Compound  Symmetry  Case  Method  Remark  Result
(Pb, Ta) co-doped rutile TiO2 with 1 Pb and 2 Ta on Ti sites in 16 formula units  -  energetically most favorable arrangement found, stress-free (P1), referred to the ideal rutile cell with a ≤ b  LDA  not checked against measurements; the rutile cell can't hold a distortion that may lower it; undoped rutile TiO2 comes out much too soft; includes local shifts around the defects  site-averaged Ti polar displacement δa 0.024 Å; polar displacement parallel to b averaged over titanium sites 0.018 Å; mean polar off-centring of titanium along the c axis 0.002 Å
Cu(100) + 15.8 F/nm² (adsorbed on the bare surface)  -  reaction 1/2 F2(g) → F(surface), 1.01 nm² supercell  RPBE//r2SCAN+rVV10  r2SCAN+rVV10 missed its lab check; a rebuilt layer, which a real surface needn't reach  avg. reaction energy, zero to current coverage -2.31 eV; mean energy change of the reaction on going from 11.8 nm⁻² to this coverage -2.06 eV
glassy Ga2O3  -  O atom (bonded to 3 Ga; 1.54 Å from the defect) at interstitial H (charge +1; as a hydroxyl; nearest metals Ga at 2.3 Å, Ga at 2.4 Å, Ga at 2.4 Å, Ga at 2.5 Å and Ga at 2.9 Å)  r2SCAN  such values missed their lab check; a learned potential made the glass  ¹⁷O quadrupolar coupling constant C_Q 3.31 MHz; EFG asymmetry parameter η 0.81
indium gallium zinc oxide (ZnInGaO4)  R3m  O vacancy, ordered crystal model, O site in a 3 Ga/1 Zn coordination shell, defect charge q = +2, N_def = 1×10^20 cm^-3, phonon-electron scattering omitted  r2SCAN + T-matrix and Boltzmann transport  this method missed its lab check on dopants that give free carriers; the defect's scattering is probably a little low; the change in the bonds probably reaches beyond the atoms calculated; the real, disordered material conducts heat much less well; a lower structure may have been missed; this charge state may not be the stable one  defect contribution to the mean phonon scattering rate at 1.5 THz 2.3 ns⁻¹
atomic H adsorbed on Al/Ni-terminated NiAl(110) precovered with 2.4 acac per nm²  -  1.64 nm² cell, acac: acetylacetonate  optB88-vdW//rev-vdW-DF2  the same calculation in rev-vdW-DF2 missed its lab check on clean surfaces; the layer rearranges into a lower form than its reference  E_f [reference species: H2(g)] -0.35 eV
Si2N2O with an amorphous structure  -  reaction Si-N + HCl → Si-Cl + H-N of one molecule with one Si-N bond, lowest among the bonds of this kind examined  r2SCAN on r2SCAN+rVV10 geometries  barely checked against measurements; a learned potential made the glass; probably about 0.2 eV too low, to judge by coupled cluster on molecules; the molecule may have easier ways to react; the attacked bond doesn't fully break  saddle-point energy (isolated molecule + pristine glass taken as zero) 0.75 eV
amorphous In-Zn oxide (In:Zn = 2:1)  -  O atom (bonded to 2 In and 2 Zn; 3.85 Å from the defect) at interstitial H (charge +1; as a hydroxyl; nearest metals Zn at 2.4 Å, In at 2.6 Å, In at 2.7 Å, In at 2.7 Å and Zn at 3.0 Å)  LAK on r2SCAN geometries  such values missed their lab check; a learned potential made the glass; includes a lasting rearrangement of the glass  ¹⁷O quadrupolar coupling constant C_Q -2.92 MHz
rhodium metal (Rh)  Fm-3m  step running along the [001] direction on the (110) facet, vicinal (210), 4.0 Å terraces, step height 1 ML, no reconstruction, Rh site with CN = 6 for r_cut = 3.20 Å  PBEsol  -  displacement u⊥ from the bulk lattice site (normal to the vicinal plane, positive outwards) -0.14 Å; average bond length change relative to bulk -2.5 %; centre of gravity of the occupied d states referenced to the Fermi energy -2.16 eV
H_i in a-SnO2  -  N = 156 atoms, sample 3, EF − E_CBM = 0, with respect to ½H2  HSE06 (relaxed in HSE06)  a learned potential made the glass; the activation energy is too high, to judge by measurements on In-Ga-Zn oxides  E_f + Em (lowest formation energy, long-range migration barrier), q = +1 -0.58 eV
inward C transport at the ε-TaN(10-11) surface terminated by N  -  carbon coverage 1.2 nm⁻², from the most favorable site on the surface to the most favorable one at most 2.15 Å beneath it  rev-vdW-DF2  not checked against measurements  overall classical barrier height (ZPE excluded) 1.81 eV
clean (110) surface of molybdenum  -  band of the up-and-down vibration of H bonded to three Mo (mixed with the in-plane vibration of H bonded to three Mo; one mode per cell) at the reacting site before the step C5H5* + H* → CpH (earlier: CpH dissociates at a bond to H), 1.1 nm² surface cell  r2SCAN+rVV10  such values missed their lab check in r2SCAN+rVV10  harm. freq. 1160 1/cm; harmonic wavenumber with deuterium substituted for hydrogen 820 1/cm
titanium diboride (TiB2)  P6/mmm  Mn diffusion by exchange with a vacancy, substitutional on the Ti site, paired with V_Ti  r2SCAN  this method missed its lab check; may not be converged with the cell's size  Ea for diffusion at constant cv 5.48 eV
a-In–Ga–Zn–O with cation ratio In:Ga:Zn = 1:1:2  -  O atom (bonded to 1 In, 1 Ga and 1 Zn; 3.62 Å from the defect) at two interstitial H from a split H2 (charge 0; as one H on metal and a hydroxyl; the metals nearest to either H are Zn at 1.6 Å, Zn at 2.5 Å, In at 2.6 Å, In at 2.6 Å and In at 2.8 Å)  LAK on r2SCAN geometries  such values missed their lab check; a learned potential made the glass  ¹⁷O quadrupolar coupling constant C_Q 5.25 MHz
α-AlF3(01-12) at the hexacoordinated surface site  -  ligand transfer F* + B(CH3)3 → CH3* + BF(CH3)2, which hands CH3 to a top Al atom (originally bonded to 6 F), 1.92 nm² supercell  r2SCAN+rVV10  not checked against measurements  lowest bound-state energy found, referenced to the separated reactants -0.99 eV; ΔE from the most strongly bound state found to the isolated products 1.51 eV
amorphous indium gallium oxide with an atomic In:Ga ratio of 1:5  -  O atom (bonded to 2 In and 1 Ga; 3.84 Å from the defect) at interstitial H (charge -1; as H on metal; nearest metals In at 1.8 Å, Ga at 2.5 Å, Ga at 2.7 Å, Ga at 2.9 Å and Ga at 3.0 Å)  r2SCAN  such values missed their lab check; a learned potential made the glass; usually not the lowest form at this charge  ¹⁷O quadrupolar coupling constant C_Q 5.20 MHz; EFG asymmetry parameter η 0.37
otherwise pristine InP(001)-2×4 in the mixed-dimer model  -  reaction H2(g) + Cl* → H* + HCl(g) (exchange with a surface group; the molecule's H atom bonds to the surface group's Cl atom, and the rest of the molecule stays on the surface) at a surface In atom, with an H-terminated P neighbour, 2.77 nm² supercell  r2SCAN+rVV10  -  R(H-Cl) in the transition-state geometry, new bond 1.65 Å; d(H–H) at the TS (bond cleaved) 0.95 Å; TS bond length of the In–Cl bond that is cleaved 2.97 Å; lower bound on the imaginary mode frequency at the first-order saddle point 569 1/cm
SiO2(101) (α-cristobalite, single SiOH: 4.9 nm⁻²)  -  N atom (in C8H20HfN2; bonded to 2 C and Hf; one of 2 alike) of the adsorbed product of the step O-Hf(NEt2)3* + H → O-Hf(NEt2)2* + HNEt2 (earlier: Hf(NEt2)4 binds at O-H and loses NEt2 as HNEt2), surface coverage 0.61 nm⁻²  HSE06 ΔSCF on r2SCAN+rVV10 geometries  not checked against measurements; the product may have lower forms  ΔBE N 1s vs. TDEAH(g), N bonded to 2 C and Hf -0.02 eV
(0001)-oriented α-Al2O3 with a hydroxylated surface (15.3 bridging OH sites/nm²)  -  band of the umbrella of CH3 bonded to Si (3 modes per cell) at the reacting site before the step O-SiMe3* + Al2Me6 → O-Al2Me5* + SiMe4 (earlier: SiMe3(NMe2) binds at O-H and loses NMe2 as HNMe2), 1.4 nm² surface cell  rev-vdW-DF2  not checked against measurements  IR band intensity per simulation cell (electric field along the surface normal) 28 km/mol
diamond cubic silicon  Fd-3m  complex of substitutional Au and substitutional In, charge 0, spin 1, about C3v symmetry, nucleus: Si with 3 Si at 2.33 to 2.35 Å and 1 In at 2.54 Å, 4.26 Å from the atom with the most spin, mean of 3 alike  r2SCAN on HSE06 geometries  the ground state is unsure  local spin population from Voronoi analysis 0.043 electrons
cubic BN (F-43m) doped with Si on 3.12% of the N sites (2.7×10²¹ cm⁻³)  -  periodic impurity array (q = 0), undoped r2SCAN latt. params., site sym. 3m  r2SCAN  not checked against measurements; another form is close in energy, and other methods may prefer it  average relative change in lattice parameter for an unconstrained cell 1.105 %; linear lattice dilation per unit dopant density 4.16 Å³; calculated strain-only band gap change ΔEg on doping -0.043 eV
Ir(CH2CHCH2)(CO)3* → Ir(CH2CHCH2)(CO)2* + CO* on NH/Ir(211) (NH precoverage = 7.7 nm⁻²)  -  supercell area of 1.82 nm²  r2SCAN+rVV10//rev-vdW-DF2  the same calculation in rev-vdW-DF2 missed its lab check on clean surfaces' barriers  apparent activation barrier, referenced to the gas-phase reactant -3.79 eV
HfO2 on Si(001)  -  O atom (bonded to 3 Hf at 2.02 to 2.08 Å; 2.7 Å from the defect's centre; 3.5 Å into the amorphous HfO2 from the interface) at an O vacancy (charge +2; 5.3 Å into the amorphous HfO2 from the interface) in a stack  PBEsol ΔSCF on HSE06 geometries  atoms' shifts narrowly missed their lab check; one small model of the interface; includes a wider rearrangement of the stack; atoms move off their sites; the defect has rebonded away from its first site  core-hole relaxation contribution to the O 1s chemical shift vs. the defect-free a-HfO2 interior average 0.04 eV
monoclinic HfO2  P21/c  Ca on Hf's site next to interstitial Cu, charge -3, atom: O with 2 Hf at 2.05 to 2.06 Å, 1 Cu at 2.07 Å, 1 Ca at 2.28 Å and 1 O at 2.51 Å, 2.1 Å from the defect  r2SCAN  -  ground-state Bader charge of O -1.27 e; Bader charge difference Δq of O (defective minus pristine crystal) 0.03 e
boron arsenide (BAs)  F-43m  Au substituting for B at the B core of a 30° Shockley partial, Burgers vector 1/6⟨112⟩, line along ⟨110⟩, glide plane (111), core structure: glide set, with its core atoms paired along the line, one defect per 13.5 Å of line  HSE06 on r2SCAN geometries  not checked against measurements  most stable charge state at the dislocation core with the Fermi level at mid-gap 0.00 e; ground-state charge of the defect in bulk material away from the dislocation, EF at the middle of the band gap -1 e; (+1/0) transition level above the bulk valence band maximum for the defect at the dislocation core 0.21 eV; bulk defect level (+1/0) above Ev 0.21 eV; bulk defect level (0/-1) above Ev 0.70 eV; bulk defect level (-1/-2) above Ev 1.36 eV
Mg/Si co-substituted wurtzite GaN with cation-site fractions of 16.7% Mg and 16.7% Si  -  (0001) epitaxial film, +2% biaxial strain, alloy modeled by one Ga32Mg8Si8N48 SQS, polarization reversal of 48 formula units along the lowest path found without constraints  r2SCAN  not checked against measurements  polarization reversal barrier 90.4 meV per formula unit
single-layer SnSe2 capped with an oppositely oriented CdCl2 monolayer in the AbC AcB arrangement  -  stacking sequence read from the bottom up, capital letters denote anions, lattice-matched by strain  optB86b-vdW  not checked against measurements; sensitive to the choice of valence shells  vertical distance between the nearest atomic planes of adjacent layers 3.078 Å
6-atom Sn cluster on bare β-Si3N4(0001)  -  lowest-energy 2D structure, lying flat  r2SCAN+rVV10  the surface is metastable, as it has a lower form  closest Sn···Sn contact within the cluster 3.34 Å; distance to the nearest surface N atom 2.17 Å; Bader net charge on the supported cluster (positive = electron-deficient) 4.17 e; net spin magnetization of the cluster by Hirshfeld partitioning 0.0 Bohr magnetons; energy to detach the cluster from the support with its shape held frozen (positive if bound) 19.99 eV
anatase TiO2(001) hydroxylated to 4.7 terminal OH groups/nm²  -  Ti atom (in C12H21O2Ti; bonded to 2 O and 5 C, and to O of the surface) of the adsorbed product of the step O-H* + Ti(C5Me5)(OMe)3 → O-Ti(C5Me5)(OMe)2* + MeOH, surface coverage 0.78 nm⁻²  r2SCAN ΔSCF on r2SCAN+rVV10 geometries  not checked against measurements; the real surface's full reconstruction is left out; the product may have lower forms; less sure for a transition metal in a compound  core-level Ti 2p3/2 binding-energy shift (relative to Ti bonded to 3 O and 5 C in gaseous Ti(C5Me5)(OMe)3) 0.48 eV; initial-state part of the Ti 2p3/2 shift (relative to Ti bonded to 3 O and 5 C in gaseous Ti(C5Me5)(OMe)3) 1.43 eV; final-state (screening) part of the Ti 2p3/2 shift (relative to Ti bonded to 3 O and 5 C in gaseous Ti(C5Me5)(OMe)3) -0.95 eV
O vacancy in the vicinity of the a-InGaZnO4/a-Al2O3 interface  -  within non-crystalline Al2O3, 2.0 Å from interface no. 1  r2SCAN  one site in one model; one charge is only metastable; the defect moves or rebonds away from this site; a lower structure may be missing; the same calculation in HSE06 missed its lab check  +2/+1 trap level above the valence band edge of amorphous InGaZnO4 3.66 eV; +2/0 trap level above the valence band edge of amorphous InGaZnO4 2.61 eV
additional platinum atom in the amorphous Ni50Zr50 matrix  -  largest interstitial voids as initial sites, relaxed, arithmetic mean over sites  r2SCAN  a learned potential made the glass  q_Bader(Pt) at the energy minimum -1.73 e; Bader volume of Pt at its equilibrium site 24.0 Å³; magnetic moment of Pt at its equilibrium site 0 Bohr magnetons; first-neighbour distance of the Pt atom at its local energy minimum 2.59 Å
4H-silicon carbide  -  Li incorporated on the C sublattice, 4H polytype, Li displaced from the quasi-cubic C site into a vacancy-interstitial-like configuration, q = +1, defect density 1e20 cm^-3, without phonon-carrier scattering  HSE06 (partly with r2SCAN force constants) + T-matrix and Boltzmann transport  the same calculation in r2SCAN missed its lab check on dopants that give free carriers; the defect's scattering is probably a little low; from a small supercell, whose images affect the defect strongly  defect contribution to the mean phonon scattering rate at 2 THz 1.3 ns⁻¹; defect contribution to the mean phonon scattering rate at 3 THz 9.2 ns⁻¹; defect contribution to the mean phonon scattering rate at 4 THz 52 ns⁻¹; defect contribution to the mean phonon scattering rate at 6 THz 260 ns⁻¹; defect contribution to the mean phonon scattering rate at 8 THz 160 ns⁻¹; defect contribution to the mean phonon scattering rate at 12 THz 160 ns⁻¹
2 H added to a regular Ge-Ge bond near the interface of GeO2 on the (001) face of Ge (model 2)  -  0.0 angstroms inside the germanium from interface 1  HSE06  one site in one model; the passivant doesn't stay bonded at the defect; the defect moves or rebonds away from this site  total spin moment in charge state +1 1 Bohr magnetons; maximum on-site spin moment from Hirshfeld partitioning, on Ge, charge state +1 0.44 Bohr magnetons